DFT results

compound, space group, system, functional, remark, result
CdOsF6, "R-3, no. 148", -, r2SCAN, -, volume 14 Å³ per atom
TiZnGa, "P63/mmc, no. 194", -, HSE06, without LO-TO splitting, top optical phonon 259 cm⁻¹
WMoCo, "Imm2, no. 44", -, r²SCAN-L, -, density of states within about 0.2 eV of the Fermi level 1.194 states/eV per atom; mean Fermi velocity 2.576 10⁵ m/s
InAl5P2As4, "P3m1, no. 156", -, HSE06, -, lattice constant a 4.011 Å; lattice constant c 19.69 Å; density 3.701 g/cm³; mean distance to the nearest neighbour 2.430 Å; shortest distance from Al to its first shell of neighbours 2.372 Å; longest distance from Al to its first shell of neighbours 2.457 Å
Tm3PbB, "Pm-3m, no. 221", -, r2SCAN, -, net moment 1.1 μB per atom
Rb2TeO2F4, "I4/m, no. 87", -, r2SCAN, -, energy of formation -2.3 eV per atom
Fe13Ge3, "Pm-3m, no. 221", +1.5% axial strain along [110] at fixed cross-section, CHGNet 0.3.0 (machine-learned potential), -, "energy relative to the unstrained cell 1.222 meV/atom; uniaxial stress, positive in tension 2.302 GPa"
CaAs, "P63/mmc, no. 194", initial structure: wurtzite, r²SCAN+D3(BJ), doubtful: it includes the strain energy of another functional's geometry, energy relative to the P-62m structure 581.0 meV/atom
AgBaOH, P4/nmm, -, HSE06, doubtful: it includes the strain energy of another functional's geometry, energy of formation -1.1 eV per atom
Ca2CrO4, "I4/mmm, no. 139", under +4.5% shear between [110] and [001], r2SCAN, -, computed band gap 0.0 eV
TiV2AlC2, "P63/mmc, no. 194", -, PBEsol, -, density of states within about 0.4 eV of the Fermi level 0.442 states/eV per atom; shear modulus (Hill average) 144.5 GPa; Young's modulus (Hill average) 349.2 GPa; elastic constant C11 378.4 GPa; elastic constant C12 103.1 GPa; elastic constant C13 119.5 GPa
Cs4CdIn2Cl12, "R-3m, no. 166", lattice fixed to that of Cs4CdBi2Cl12, PBEsol, -, mean electron mass 0.36 electron masses